Calculated properties

1. the intermediate in the aqueous cleavage of the Si-Cl bond of Si(SiH3)3-Cl (a cluster model of silicon after a halogen's etch) by HO2⁻ (keeping its O-O bond), 3 further explicit waters, etchant at 1 mol/L, associative path; at this point: adduct: ωB97M-V/SMD//B3LYP-D4 Si(central)–Cl(leaving) Wiberg index 0.21, IAO-derived charge of the silicon center 0.40 e, intrinsic atomic orbital (IAO) charge of the departing chlorine -0.72 e, Wiberg bond index of the newly formed Si–O bond 0.55